At the ωB97M-V//ωB97X-D3(BJ) level, gaseous CBr3I (name: tribromoiodomethane) shows a VIE of 9.60 eV.